## hydroxylated α-cristobalite SiO2(101) (single silanols, 4.9 OH/nm²), band of the Si-O stretch of OH bonded to Si (mixed with the bend of OH bonded to Si; motion of the slab's own bonds; 7 modes per cell) at the reacting site before the step O-SiMe3* + WF6 → O-WF5* + SiMe3F (earlier: SiMe3(NMe2) binds at O-H and loses NMe2 as HNMe2), 1.6 nm² cell
PBEsol results
mean bond distance of the stretching bonds: 1.641 Å

## (0001)-oriented β-Si3N4 with 6.0 NH2 and 6.0 NH surface species per nm², band of the C-C stretch of CH3 bonded to C (mixed with the rock of CH3 bonded to C; skeletal bend at C bonded to three C and N; the highest in wavenumber of 3 such; 4 modes per cell) at the reacting site after the step N-H* + Mo(NtBu)2(NMe2)2 → N-Mo(NtBu)2(NMe2)* + HNMe2, 1.5 nm² cell
PBEsol results
remark: the product may have lower forms
mean bond distance of the stretching bonds: 1.532 Å